| Formula | Symmetry | Case | Functional | Remark | Result |
|---|---|---|---|---|---|
| reaction Cu(P(CH3)3)(acac)* + H* → Cu(P(CH3)3)* + Hacac* on Al/Cu-terminated θ-CuAl2(101) | - | Hacac: acetylacetone (enol), acac: acetylacetonate | harmonic transition-state theory on optB88-vdW//rev-vdW-DF2 | the same calculation in rev-vdW-DF2 missed its lab check on barriers; only an estimate, as no saddle converged | log10 k_fwd (s⁻¹ per site, unit coverages) at 200 °C 4.0; log10 k_fwd (s⁻¹ per site, unit coverages) at 300 °C 5.6; log10 k_fwd (s⁻¹ per site, unit coverages) at 400 °C 6.6; log10 of the reverse rate constant in s⁻¹ at 300 °C, per site at unit coverages 6.5 |
| glassy SrTiO3 | - | reaction Sr-O + H2 → Sr-H + H-O of one molecule with one Sr-O bond, at one 2.47 Å Sr–O bond chosen for a low-energy product, with the attacked Sr bonded to 8 O and the leaving O bonded to 1 Ti and 2 Sr at 102° and 117° to the bond | r²SCAN+rVV10 | a learned potential made the glass; reducing the cations instead may be far more favourable; the attacked bond doesn't fully break | calculated band gap E_g of the simulation cell (Γ point, product) 3.26 eV |
| uncovered InAs (110) crystal face | - | etch step PF3(g) → F (on 1 In) + PF2 (on 1 As) (PF3 breaking its P-F bond), supercell cross-section 1.57 nm² | transition-state theory on HSE06-D3(BJ)//r²SCAN+rVV10 | not checked against measurements; the saddle may be that of another motion | log10 of the rate of passage through the TS in s⁻¹ per free site from the gas-phase reactant at 1 Torr and 25 °C -3.7; log10 of the rate of passage through the TS in s⁻¹ per free site from the gas-phase reactant at 1 Torr and 250 °C -1.5; log10 of the rate of passage through the TS in s⁻¹ per free site from the gas-phase reactant at 1 Torr and 600 °C -0.2; base-10 logarithm of the first-order rate constant in s⁻¹ for reaction of the adsorbed reactant at 25 °C 0.0; base-10 logarithm of the first-order rate constant in s⁻¹ for reaction of the adsorbed reactant at 250 °C 5.1; base-10 logarithm of the first-order rate constant in s⁻¹ for reaction of the adsorbed reactant at 600 °C 7.9 |
| Fe adatom on Fe(110) | - | - | transition-state theory on r²SCAN+rVV10 with RPBE's prefactor | this method missed its lab check on barriers | adatom hop rate per path along the easy diffusion direction at 25 °C 1.6e+07 s⁻¹; adatom hop rate per path along the easy diffusion direction at 100 °C 1.6e+08 s⁻¹; adatom hop rate per path along the easy diffusion direction at 250 °C 2.4e+09 s⁻¹; adatom hop rate per path along the easy diffusion direction at 400 °C 1e+10 s⁻¹ |
| grain boundary diffusion of Cu along the Σ3(111)[1-10] symmetric tilt boundary of fcc Ir | - | - | RPBE | the same calculation in r2SCAN missed its lab check | energy of substitutional Cu relative to the lowest-energy Cu configuration there 0.00 eV; relative energy of the substitutional Cu–vacancy pair on Ir sites, referenced to the most stable Cu state there 1.32 eV |
| (111) CaF2 surface | - | reaction CaI* + F* + HI(g) → CaI2* + HF(g) at a top Ca atom (originally bonded to 7 F), 1.52 nm^2 surface supercell | r²SCAN+rVV10 | not checked against measurements; a state may be metastable | energy of reaction for ligand uptake 0.01 eV |
| HfO2 | Pca21 | C on O's site next to N on O's site, in its lowest form at each charge | HSE06 | its two charges lie on unlike sites or axes; not checked against measurements | Fermi level above E_V at which the stable charge state changes between +3 and +1, for a hydrostatic volume change of -1.5% 2.881 eV; Fermi level above E_V at which the stable charge state changes between +3 and +1, for a hydrostatic volume change of +1.5% 2.929 eV; Fermi level above E_V at which the stable charge state changes between +3 and +1, with -2% biaxial strain in the (001) plane 3.102 eV; Fermi level above E_V at which the stable charge state changes between +3 and +1, with +2% biaxial strain in the (001) plane 2.708 eV; ε(+3/+1) − E_VBM under [100] uniaxial stress at -1% strain 2.928 eV; ε(+3/+1) − E_VBM under [100] uniaxial stress at +1% strain 2.877 eV |
| OH-terminated α-cristobalite SiO2(101) with 4.9 single Si-OH groups per nm² | - | band of the antisymmetric C-H stretch of CH3 bonded to Al (4 modes per cell) at the reacting site after the step O-SiMe3* + AlMe3 → O-AlMe2* + SiMe4 (earlier: SiMe3(NMe2) binds at O-H and loses NMe2 as HNMe2), supercell cross-section 1.6 nm² | r²SCAN+rVV10 | such values missed their lab check in r2SCAN+rVV10; the product may have lower forms | ω_harm (intensity-weighted mean) 3059 cm-1; Morse estimate of the anharmonic vibrational wave number 2931 cm-1; harmonic frequency with H replaced by D 2260 cm-1 |
| iridium interstitial in amorphous La2Hf2O7 | - | net charge +1, mean of the cells | HSE06 on r²SCAN geometries | not checked against measurements; a learned potential made the glass; a lower path may be missing | migration barrier over 10 Å from the lowest-energy site 2.75 eV |
| Pca2₁ ZrO2 with Si on 3.12% and Ti on 3.12% of the cation sites | - | 0 GPa, Zr30SiTiO64 quasirandom supercell, single configuration, single domain, 1-axis on the long axis, 3-axis on the polarization vector as defined from cubic fluorite | PBEsol | not checked against measurements; the polar phase is strongly distorted | C44 67 GPa; C55 46 GPa; C66 75 GPa |
| monoclinic Hf0.5Zr0.5O2, space group P21/c | - | epitaxially strained to the (011) plane of the polar phase at 0% biaxial strain, in its own lowest-energy orientation, single Hf16Zr16O64 SQS | r²SCAN+rVV10 | not checked against measurements | relative energy (polar Pca2_1 film = 0) 65.3 meV per formula unit |
| gas-phase ligand-exchange reaction ScBr3 + SiH2I2 → ScBr2I + SiH2BrI | - | - | transition-state theory with Eckart tunneling on PBE0-D3(BJ)//ωB97X-D3(BJ) | not checked against measurements | log10 k_HPL at 100 °C (k in cm³/molecule/s) -16.2; log10 k_HPL at 200 °C (k in cm³/molecule/s) -16.0; log10 k_HPL at 300 °C (k in cm³/molecule/s) -15.9; log10 k_HPL at 400 °C (k in cm³/molecule/s) -15.8 |
| dissociation of [Fe(C10H12N2O8)(H2O)]⁻ into [Fe(C10H12N2O8)(OH)]²⁻ and H⁺ in water | - | ligand, in any protonation state: ethylenediaminetetraacetate | ωB97M-V/C-PCM//B3LYP-D4 with no outer waters and a literature proton hydration energy | the same calculation in ωB97M-V/SMD missed its lab check | dissociation constant (pKa, 25 °C) 13.4 |
| Ti2AlN | P63/mmc | MAX-phase structure, in tension along [2-1-10], other stresses relaxed | r²SCAN | - | relative change in volume ΔV/V_0 under 1% tensile strain 0.6 %; relative change in volume ΔV/V_0 under 2.5% tensile strain 1.5 %; relative change in volume ΔV/V_0 under 5% tensile strain 3.0 %; relative change in volume ΔV/V_0 under 7.5% tensile strain 4.4 %; relative change in volume ΔV/V_0 under 10% tensile strain 5.7 %; relative change in volume ΔV/V_0 under 12.5% tensile strain 7.2 % |
| c-In2O3 | - | (H_i + N_O) complex, total spin moment of 1 μB in the +1 charge state and 0 μB in the 0 charge state, with a metastable structure in the +1 charge state | r²SCAN | one charge is never the lowest (negative U); from an extrapolated curve; such values missed their lab check | Franck–Condon relaxation energy in charge state +1 after a vertical transition from charge state 0 0.52 eV; HR factor, q = +1, starting at the q = 0 geometry 14 |
| thermal ALD of Ru on Ru(10-15) from Ru(chd)(CO)3, then HCOOH | - | doses: 10 Pa for 2 s then 100 Pa for 10 s, with 5 s purges, chd: 1,3-cyclohexadiene | a mean-field microkinetic model on r²SCAN+rVV10//rev-vdW-DF2 (worse than guessing on published processes) | this model missed its lab check; every site acts as a step edge in the model; the precursor already loosens a ligand as it lands; the model has no sink for the precursor's carbon, so any that stays limits growth | lowest deposition temperature within the ALD window, scanned from 50 to 400 °C 100 °C |
| amorphous oxide with a metal composition of In:Ga:Zn = 5:1:3 | - | O atom (bonded to 3 In and 1 Ga at 1.99 to 2.30 Å), pristine, quenched model 6 | LAK on r²SCAN geometries | such values missed their lab check; a learned potential made the glass | electric quadrupole coupling constant C_Q of the O-17 nucleus -1.04 MHz |
| a single Sb adatom on monolayer MoSe2 | - | - | HSE06+D3(BJ)//r²SCAN+rVV10 | not checked against measurements | adsorption energy referenced to the isolated gas-phase atom (negative if bound) -0.517 eV |
| gas-phase dissociation ScCl3(NMe3) → ScCl2(NMe3) + Cl | - | - | r²SCAN-D4//ωB97X-D3(BJ) | not checked against measurements | bond dissociation energy at 0 K 5.44 eV |
| TiSi2 | Cmcm | Zr on Si's site, the lowest of the inequivalent sites | PBEsol on r²SCAN geometries | not checked against measurements | solution energy of Zr relative to bulk Zr and bulk Si 1.16 eV |
| amorphous oxide with a metal composition of In:Ga:Zn = 3:2:1 | - | Zn atom (neighbours O at 1.94, 2.00 and 2.09 Å; H at 1.53 Å; nearest metal Ga at 3.02 Å; 1.53 Å from the defect) at an O vacancy holding two H (charge 0; as two H on metals; the missing O was bonded to 1 In, 1 Ga and 1 Zn; nearest metals Ga at 1.8 Å, Zn at 1.9 Å, In at 2.2 Å, Ga at 3.2 Å and Ga at 3.5 Å) | HSE06 on r²SCAN geometries | such values missed their lab check; a learned potential made the glass | electric quadrupole interaction constant C_Q(⁶⁷Zn) -32.7 MHz; quadrupolar asymmetry 0.76 |
| amorphous In-Ga oxide (In:Ga = 1:5) | - | In atom (with a share of the trapped electrons; neighbours O at 2.10, 2.14 and 2.34 Å; H at 2.43 Å; nearest metal Ga at 2.48 Å; 1.84 Å from the defect) at an O vacancy holding one H (charge -1; as H on metal; the missing O was bonded to 1 In and 2 Ga; nearest metals In at 1.8 Å, Ga at 2.0 Å, Ga at 2.2 Å, Ga at 3.3 Å and Ga at 3.5 Å) | LAK on r²SCAN geometries | such values missed their lab check, which had only other elements; a learned potential made the glass; metals trap two of the electrons, and in HSE06 such forms are almost never as stable as charge +1 | ¹¹⁵In NMR quadrupolar coupling parameter C_Q -469 MHz; quadrupolar asymmetry 0.58 |
| cubic RhAl | No. 221 | (110)[1-11] shear loading, all other σ_ij = 0 | r²SCAN | - | lowest phonon frequency at 24.5% shear strain (small-supercell wavevectors, translational modes excluded, negative if imaginary) 0.22 THz |
| pristine Mo(110) slab | - | band of the rock of CH3 bonded to N (the 3rd highest in wavenumber of 4 such; one mode per cell) at the reacting site before the step NMe2* → NMe* + CH3* (earlier: NMe2 is adsorbed alone), supercell cross-section 1.1 nm² | r²SCAN+rVV10 | not checked against measurements | per-cell infrared absorption intensity for light polarized normal to the surface 0.0 km/mol |